Simulation summary

formula & system & functional & remark & mean position of the second-lowest majority-spin-channel Ta-d state in the conduction band with respect to the valence-band top [eV] & bottom of the second-lowest majority-spin Ta d level in the conduction band above the valence band edge [eV] & top of the second-lowest majority-spin Ta d level in the conduction band above the valence band edge [eV] & occupation of the second-lowest majority-spin Ta d level in the CB [%] & Ta weight of the second-lowest majority-spin Ta d level in the CB [%] \\
\hline
rutile GeO$_{2}$ (P42/mnm) with a 4.17% Ta fraction on the Ge sublattice (1.5×10²¹ cm⁻³) & without spin-orbit coupling, periodic arrangement of neutral dopant atoms, undoped bulk r2SCAN cell dimensions & r2SCAN & not checked against measurements; dopant states pin the Fermi level, so the carrier count is an estimate & 4.72 & 4.34 & 5.04 & 0.0 & 60 \\